DFT results

| Compound | Symmetry | System | Theory | Atomic volume [Å³/atom] |
|---|---|---|---|---|
| WMoS3Te | Imm2 | -0.75% biaxial strain in the (010) plane | PBE+D3(BJ) | 19.0 |